Calculated properties

* V₂AlC(0001) on CsCuO(110): r²SCAN+rVV10 with HSE06 band edges (remark: this method failed a lab check: a barrier's change between two metals on one substrate) n-type Schottky barrier height 1.58 eV, p-type Schottky barrier height 0.61 eV
* ZnO(101̄0) contacted by ZrRh₃: r²SCAN with HSE06 band edges (remark: this method failed its lab check) n-type Schottky barrier height -0.40 eV, p-type Schottky barrier height 2.90 eV
* amorphous Ta0.6Y0.4O2.1 on 4H-SiC: r²SCAN with hybrid band edges (remark: a learned potential made the glass; this method failed a lab check: barrier for electrons) electron injection barrier 0.068 eV
* 4H-SiC(0001̄) contacted by ZrNi: r²SCAN with HSE06 band edges (remark: this method failed its lab check) n-type Schottky barrier height 1.79 eV, p-type Schottky barrier height 1.34 eV
* Pt3In on AlN(000-1): r²SCAN with HSE06 band edges (remark: this method failed its lab check) n-type Schottky barrier height 3.74 eV, p-type Schottky barrier height 1.87 eV
* GaAs(001) contacted by α-FeSi₂: r²SCAN with HSE06 band edges (remark: this method failed a lab check: a barrier's change between two contacts on one III–V crystal; this method failed a lab check: a barrier's change between two nitrides or other such compounds on Si or Ge) n-type Schottky barrier height 0.84 eV, p-type Schottky barrier height 0.38 eV
* Ti₃AlN(111) on Ba₄Ta₂O₉(0001): r²SCAN+rVV10 with HSE06 band edges (remark: this method failed a lab check: a barrier's change between two metals on one substrate) n-type Schottky barrier height 4.72 eV, p-type Schottky barrier height 0.88 eV
* NbIr₃(111) on AlN(112̄0): r²SCAN+rVV10 with HSE06 band edges (remark: this method failed a lab check: a barrier's change between two metals on one substrate) n-type Schottky barrier height 3.08 eV, p-type Schottky barrier height 2.56 eV
* NiSi(011) on hexagonal BN(0001): r²SCAN+rVV10 with HSE06 band edges (remark: this method failed a lab check: a barrier's change between two metals on one substrate) n-type Schottky barrier height 3.06 eV, p-type Schottky barrier height 2.46 eV
* InAlAs₂(001) contacted by Zn: r²SCAN with HSE06 band edges (remark: this method failed a lab check: a barrier's change between two contacts on one III–V crystal; this method failed a lab check: a barrier's change between two nitrides or other such compounds on Si or Ge) n-type Schottky barrier height 0.55 eV, p-type Schottky barrier height 0.81 eV
* bcc W(111) on Ba₄Sb₂O(001): r²SCAN+rVV10 with HSE06 band edges (remark: this method failed a lab check: a barrier's change between two metals on one substrate) n-type Schottky barrier height -0.02 eV, p-type Schottky barrier height 0.98 eV
* I4/mcm CoSn2(100) on Fm-3m Rb2TeCl6(111): r²SCAN+rVV10 with HSE06 band edges (remark: this method failed a lab check: a barrier's change between two metals on one substrate) n-type Schottky barrier height 0.73 eV, p-type Schottky barrier height 2.34 eV